Calculated properties

| Formula | Symmetry | Case | Theory | Remark | Result |
|---|---|---|---|---|---|
| Ge-doped polar orthorhombic (Pca2_1) Hf0.5Zr0.5O2 with Ge on 6.25% of the cation sites and uncompensated vacancies on 3.12% of the O sites | - | stress-free, one quasi-random Hf15Zr15Ge2O62 cell | r2SCAN meta-GGA | not checked against measurements | K_VRH 176 GPa; modulus of rigidity (Hill average) 97 GPa |
| Ir(111), with a quarter layer of O in fcc hollows (2×2) | - | Zn atom (in C2H5Zn; bonded to C, and to 3 Ir of the surface) of reacted ZnEt2 (split into C2H5Zn (on Ir) and C2H5 (on Ir)), coverage 0.98 per nm² | r²SCAN ΔSCF on r²SCAN+rVV10 geometries | not checked against measurements; other products may be lower | core-level Zn 2p3/2 binding-energy shift (relative to Zn bonded to 2 C in gaseous ZnEt2, after adding the adsorbate-free surface's work function) -1.83 eV; initial-state part of the Zn 2p3/2 shift (relative to Zn bonded to 2 C in gaseous ZnEt2, after adding the adsorbate-free surface's work function) 0.99 eV; final-state (screening) part of the Zn 2p3/2 shift (relative to Zn bonded to 2 C in gaseous ZnEt2, after adding the adsorbate-free surface's work function) -2.82 eV |
| gas-phase dissociative electron attachment e⁻ + SiH2(tBu) → SiH2 + tBu⁻ | - | - | r²SCAN-D4//ωB97X-D3(BJ) | not checked against measurements | reaction threshold energy from thermochemistry at 0 K 2.65 eV |
| amorphous Ga-Zn oxide (Ga:Zn = 1:5) | - | Zn atom (bonded to 4 O; 2.58 Å from the defect) at interstitial H (charge -1; as a hydroxyl; nearest metals Zn at 2.4 Å, Zn at 2.4 Å, Zn at 2.6 Å, Zn at 2.6 Å and Zn at 2.7 Å) | LAK on r²SCAN geometries | such values missed their lab check; a learned potential made the glass; metals trap two of the electrons, and in HSE06 such forms are almost never as stable as charge +1; includes a lasting rearrangement of the glass | zinc-67 quadrupolar coupling C_Q 23.7 MHz |
| gaseous CF3CH=CHCF3 | - | name: (E)-1,1,1,4,4,4-hexafluoro-2-butene | ωB97M-V//ωB97X-D3(BJ) | - | C 2p character of the vertically ionized orbital 85 %; F 2p character of the vertically ionized orbital 10 %; proportion of the orbital vacated on vertical ionisation lying outside the occupied shells of the free atoms 5 %; r_rms of the orbital vacated on vertical ionisation 1.4 Å |
| amorphous InGaZnO4 (cooled at 270 K/ps) | - | O atom (bonded to 1 In, 2 Ga and 1 Zn at 1.98 to 2.16 Å), defect-free, quenched sample 6 | r2SCAN meta-GGA | such values missed their lab check; a learned potential made the glass; the sign means little, as η is near 1 | ¹⁷O C_Q 3.84 MHz; η (EFG) 0.94 |
| beta-silicon nitride | - | Ir interstitial, net spin 1 μB at charge 0 and 0 μB at charge -1 | DD-r²SCAN | from an extrapolated curve; such barriers missed their lab check, and real ones can be far lower | classical hole trapping barrier from configuration-coordinate potential energy curves, defect charge -1 before capture 1.49 eV |
| otherwise H-covered Ge(001)-2×1 | - | reaction SiH3CH3(g) → SiH2CH3* + H* (dissociative adsorption) at the two atoms of one dimer (bare Ge and bare Ge), 2.56 nm² cell | r²SCAN+rVV10 | - | ZPE contribution to the surface reaction barrier Ea, referenced to the adsorbed reactant -0.04 eV; ZPE correction to the apparent activation barrier, measured from the separated reactants -0.02 eV; ΔZPE_ads before reaction 0.02 eV; zero-point energy correction to the reaction energy from the separated reactants to the product 0.02 eV |
| pristine (110) facet of InP | - | reaction P2(g) → P2* (adsorption of a growth species), 1.47 nm² cell | RPBE//r²SCAN+rVV10 | not checked against measurements | adsorption energy (negative if bound) -0.47 eV |
| a free-standing (110) film of 8 cation layers cut from monoclinic (P21/c) ZrO2 | - | with 2 H2O taken up on each face per 39 Å² cell | one-shot HSE06 on r²SCAN+rVV10 orbitals and geometries | not checked against measurements; sensitive to the arrangement of H; the k-mesh can miss a band edge | IP (average of both sides) 6.64 eV; average electron affinity (EA) of the top and bottom surfaces 1.17 eV; calculated bandgap (counting any surface states) 5.47 eV |
| tantalum phosphide | I4_1md | isolated 1.09 nm thick (112) slab, 10 atomic layers, unlike faces with the top one Ta-terminated | PBEsol on rescaled r²SCAN geometries | not checked against measurements | excess energy with respect to bulk at 0 K 0.454 eV atom⁻¹; (E − E_bulk)/A at 0 K (A the nominal surface area) 2.54 J/m2 |
| In-Ga-Zn oxide (amorphous, 3:1:2 metal atomic ratio) | - | In atom (bonded to 6 O at 2.14 to 2.23 Å), defect-free, quenched sample 7 | r²SCAN with semicore states | such values missed their lab check, which had only other elements; a learned potential made the glass; the sign means little, as η is near 1 | ¹¹⁵In NQCC (C_Q) 127 MHz |
| second transition state in the aqueous cleavage of the Ge-N bond of Ge(OH)3-NH2 (a cluster model of the oxidised surface of a nitride of Ge) by acid hydrolysis with H3O⁺ | - | 3 further explicit waters, etchant at 1 mol/L, associative path; at this point: H transfer | ωB97M-V/SMD//B3LYP-D4 | - | Ge-N Wiberg bond order (bond to the leaving group) 0.46; intrinsic atomic orbital (IAO) charge on the Ge center 1.72 e; q_IAO(leaving N) -0.75 e |
| gas-phase dissociation GaMe(NH2)2⁺ → Ga(NH2)2⁺ + CH3 | - | - | ωB97M-V//ωB97X-D3(BJ) | not checked against measurements | fragmentation energy at 0 K 1.30 eV |
| the reaction AlClI3* → AlI3* + Cl* on Al/Co-terminated CoAl(110) | - | - | rev-vdW-DF2 | this method puts whole depositions too far uphill; an adsorbate has partly split | energy of reaction with all species adsorbed separately -1.04 eV |
| CH3CHCH(ads) on IrAl(110) with Al/Ir termination | - | - | rev-vdW-DF2 | this method missed its lab check | formation energy referenced to gas-phase CH4 and H2 2.12 eV |